P-6m2 TaN(10-10) on F-43m AlP(110) by r2SCAN+rVV10 → shortest distance across 1.78 Å, interface dipole 0.806 eV
NbB(010) covered by PdTe(10-11) by r2SCAN+rVV10 → work of separation 3.63 J/m², shortest distance across 2.31 Å, contact potential 0.868 eV
InPS4(100)/AlN(10-10) heterojunction by r2SCAN+rVV10 with HSE06 band edges → valence offset (film less substrate) 0.891 eV, conduction offset (film less substrate) -1.29 eV
Cu/Ge(110) Schottky contact by r²SCAN → interface energy 0.967 J/m²
GdTaO4(001) covered by Fe2O3(01-12) by r2SCAN+rVV10 → work of separation 2.29 J/m², shortest distance across 1.85 Å, interface dipole -1.07 eV
1L-TiNBr/1L-PtSe2 by r2SCAN+rVV10 with HSE06 band edges (remark: this method failed a lab check: barrier for holes) → hole barrier from the lower sheet into the upper 1.10 eV
Ba2OTe(001)/KI(100) heterojunction by r2SCAN+rVV10 with HSE06 band edges → valence offset (film less substrate) 1.45 eV, conduction offset (film less substrate) -0.847 eV
junction between In0.5625Ga0.4375As0.6875Sb0.3125 and In0.25Al0.5Ga0.25As0.1875Sb0.8125 on a (001) In0.6875Ga0.3125As substrate by HSE06 with spin–orbit coupling → electron barrier from the first layer into the second 0.947 eV, hole barrier from the first layer into the second -0.123 eV, calculated first layer's gap 0.307 eV, calculated second layer's gap 1.13 eV
NdN(100)/AlAs(100) heterojunction by r2SCAN+rVV10 with HSE06 band edges (remark: 4f levels left out) → valence offset (film less substrate) -0.109 eV, conduction offset (film less substrate) -1.59 eV
CoPt(001)/Cu2CdSiTe4(001) by r2SCAN+rVV10 with HSE06 band edges (remark: this method failed a lab check: a barrier's change between two metals on one substrate) → electron barrier 0.810 eV, hole barrier 0.329 eV
Fm-3m VN(100) on F-43m ScPtSb(110), fit 2 by r2SCAN+rVV10 → shortest distance across 2.16 Å, interface dipole -0.468 eV
CuInS2(110) covered by ZnAs(010) by r2SCAN+rVV10 → work of separation 0.718 J/m², shortest distance across 2.32 Å, interface dipole -0.362 eV
Ir(100) covered by In(001), coincidence cell 4 by r2SCAN+rVV10 → work of separation 3.82 J/m², shortest distance across 2.69 Å, contact potential -1.63 eV
Fm-3m Ba2MgWO6(100) on F-43m ZnSe(100), fit 2 by r2SCAN+rVV10 → work of separation 1.30 J/m², shortest distance across 1.90 Å, interface dipole -2.52 eV
S in Cu at 850 K by r²SCAN → free energy of segregation to grain boundaries -0.917 eV, segregation energy at the deepest site -1.27 eV, volume added per dissolved atom 3.91 Å³
HoMg(110)/AgInTe2(110) by r2SCAN+rVV10 with HSE06 band edges (remark: this method failed a lab check: a barrier's change between two metals on one substrate; 4f levels left out) → electron barrier -0.0501 eV, hole barrier 0.847 eV
As2Se3(010) covered by NbP(101) by r2SCAN+rVV10 (remark: this method failed a lab check: work of separation) → work of separation 1.95 J/m²
AgAlSe2(110)/Mg2NF(101) heterojunction by r2SCAN+rVV10 with HSE06 band edges → valence offset (film less substrate) 0.936 eV, conduction offset (film less substrate) -0.424 eV
junction between InP0.125As0.875 and InP0.4375As0.5625 on a (001) InAs substrate by HSE06 with spin–orbit coupling → electron barrier from the first layer into the second 0.141 eV, hole barrier from the first layer into the second 0.0848 eV, calculated first layer's gap 0.382 eV, calculated second layer's gap 0.607 eV
PdS2(001) covered by AlGaAs2(001) [zincblende (100)] by r2SCAN+rVV10 → work of separation 0.469 J/m², shortest distance across 2.64 Å, interface dipole 0.187 eV
ZnO/Mg0.25Zn0.75O on Cd0.0625Zn0.9375O(10−10) by HSE06 with spin–orbit coupling (remark: this method failed a lab check: barrier for holes) → hole barrier from the first layer into the second 0.215 eV
Cu3TaS4(110) covered by Mo(110) by r2SCAN+rVV10 → shortest distance across 2.37 Å, interface dipole -1.23 eV
BeSe(110)/CuGaS2(110) heterojunction, coincidence cell 2 by r2SCAN+rVV10 with HSE06 band edges → valence offset (film less substrate) -0.503 eV, conduction offset (film less substrate) 0.649 eV
Ta-terminated ε-Fe2N-type Ta2N(10−11)/Pb(001) interface by r2SCAN+rVV10 → work of separation 2.60 J/m², work of adhesion (at most twice the metal's surface energy) 0.933 J/m², contact angle 0 degrees, spacing 1.54 Å